First-principles data

1. triclinic SnWS<sub>4</sub> [P1]: r2SCAN+rVV10 density of states within about 0.4 eV of the Fermi energy 0.321 states/eV per atom
2. tetragonal Ir<sub>4</sub>PdAuZn<sub>6</sub> [I4/mmm]: BLYP density of states within about 0.4 eV of the Fermi energy 0.448 states/eV per atom
3. orthorhombic HfZrAu<sub>2</sub>Al<sub>2</sub> [Amm2]: r2SCAN+D3(BJ) density of states within about 0.4 eV of the Fermi energy 0.306 states/eV per atom
4. monoclinic LuSbO<sub>2</sub> [C2/m]: r²SCAN density of states within about 0.4 eV of the Fermi energy 0.177 states/eV per atom, highest zone-center phonon frequency of the computed cell 575.2 1/cm
5. Ir3NiSi2 [P-4m2]: vdW-DF3-opt1 density of states within about 0.4 eV of the Fermi energy 0.605 states/eV per atom
6. TaWMo4 [C2/m]: GGA-PBEsol density of states within about 0.4 eV of the Fermi energy 0.501 states/eV per atom, highest zone-center phonon frequency of the computed cell 278.1 1/cm
7. tetragonal Co<sub>2</sub>PdPt [P4/mmm]: LDA (VWN) density of states within about 0.4 eV of the Fermi energy 1.300 states/eV per atom, spin polarisation in the vicinity of the Fermi level -64.12 %, largest local magnetic moment (spin contribution) 1.886 Bohr magnetons
8. HfTiAuCu [P4mm]: r²SCAN density of states within about 0.4 eV of the Fermi energy 0.521 states/eV per atom